First-principles data

## α-cristobalite SiO2(101) surface with 4.9 single silanol groups per nm², band of the rock of CH3 bonded to Si (mixed with the motion of the slab's own bonds; the 3rd highest in wavenumber of 3 such; one mode per cell) at the reacting site after the step O-H* + SiMe3(NMe2) → O-SiMe3* + HNMe2, 1.6 nm² per periodic cell
rev-vdW-DF2 results
remark: not checked against measurements; the product may have lower forms; less sure, as it couples to atoms that were held
out-of-plane IR intensity per cell: 0.1 km/mol